Simulation summary

According to PET-OMat-S (machine-learned potential), trigonal MnFe (space group P-3m1) has an energy of mixing from Fe and Mn in the P6/mmm structure of -22.70 meV/atom.